compound  symmetry  case  method  remark  result
Zr2Se3S3  Pm  -  r2SCAN+rVV10  -  shear modulus 21 GPa; Young's modulus of elasticity 53 GPa
Al₃CrO₆  R3  (112̄0) face  DFT-r2SCAN  may be polar  surface formation energy 2.21 J/m²
BeAl3As3Te  Pmn21  (010) surface  DFT-r2SCAN  -  VBM depth below vacuum 5.41 eV
zinc-blende GeSi  F-43m  -  HSE06+D3  -  average volume per atom 20.7 Å3/atom
Ba₃Zn₂Ga₄  P6̄2m  -  DFT-r2SCAN  -  net magnetization 0.03 Bohr magnetons per atom
MgZnNi₃O₈  R3̄m  -  DFT-HSE06  -  calculated minimum direct band gap 2.64 eV; mass density 4.79 g/cc; energy relative to competing phases 199 meV per atom
ordered Ta₀.₅Nb₀.₅N  P6₃mc  -  DFT-r2SCAN  -  average volume per atom 10.8 Å3/atom
LiAs₃O₈  Cmmm  -  DFT-r2SCAN  -  mass density 5.47 g/cc; energy relative to competing phases 76 meV per atom; atomization energy per atom 4.09 eV atom⁻¹
Zn₃FeSe₄  Pmm2  -  DFT-r2SCAN  -  net magnetization 0.00 Bohr magnetons per atom
LiCoPd₂  P6̄m2  double counting: fixed, bands: r2scan, kelvin: 600  r2SCAN+DMFT at 600 K with a fixed double counting  -  change in resistivity ρ on lowering the assumed scattering rate from Γ to Γ/10 24 %; thermoelectric power factor S²σ of the paramagnetic phase at 600 K from DMFT 6.8 μW/(cm K²); electronic thermal conductivity κe in the paramagnetic state at 600 K from DMFT 22.6 W/(m·K)
ordered Mg₀.₅Zn₀.₅Se  P4̄m2  -  G0W0 with spin-orbit coupling  -  calculated bandgap energy 3.46 eV
BiTh₂Te₃  P4̄m2  (001) face  r2SCAN+rVV10  -  surface formation energy 0.61 J/m²
V₂GaB  P6₃/mmc  -  DFT-PBEsol  -  calculated bandgap energy 0.00 eV
Rb₂PdTe  Cmcm  -  DFT-HSE06  -  calculated minimum direct band gap 1.82 eV; calculated band gap in the presence of spin-orbit coupling 1.67 eV; mass density 4.72 g/cc; energy relative to competing phases 14 meV per atom
Bi₂InO₆  P4₂/mnm  -  DFT-r2SCAN  -  energy width ΔE of the transparent range above the lowest plasmon resonance 1.18 eV; photon-energy span of the hyperbolic band 0.00 eV; chroma C* 11; CIE 1976 lightness (L*) 46; colour coordinate a* -7; yellowness (b*) -9
CaTh₂CuAs₃Te  C2  -  DFT-r2SCAN  -  ΔHf -1.23 eV atom⁻¹
KSrTiTaO₆  Cm  -  DFT-HSE06  -  calculated minimum direct band gap 3.83 eV; calculated band gap in the presence of spin-orbit coupling 3.16 eV
SrCa₂LaIr  C2/m  -  DFT-r2SCAN  -  ΔHf -0.32 eV atom⁻¹
Ca₅Hg₇O₁₂  C2/c  -  r2SCAN0  -  ΔHf -1.61 eV atom⁻¹
Ga₇AlSb₄As₄  Pm  -  r2SCAN+rVV10  -  ΔHf -0.32 eV atom⁻¹
LiCaBr₅  Pnma  -  DFT-r2SCAN  -  low-frequency dielectric constant 20.0
Ca₂CuNi₂V₃O₁₂  Iba2  -  r2SCAN+U  without scattering by spins  a-axis lattice thermal conductivity κ_lat at room temperature (r2SCAN+U, phonon BTE) 1.87 W/(m·K); κ_lat,b (300 K, BTE, r²SCAN+U) 2.17 W/(m·K); r²SCAN+U Boltzmann transport lattice thermal conductivity κ_lat along [001] at room temperature 1.88 W/(m·K); maximum directional κL at room temperature from the r2SCAN+U phonon Boltzmann transport equation 2.17 W/(m·K); average lattice thermal conductivity of the isotopically pure crystal at room temperature (BTE, r2SCAN+U) 1.98 W/(m·K)
Ta3Ru  Fm-3m  (111) surface  DFT-r2SCAN  -  surface formation energy 3.10 J/m²
Ba2PrAsS2  I4/mmm  -  r2SCAN+rVV10  4f levels left out  calculated bandgap energy 0.25 eV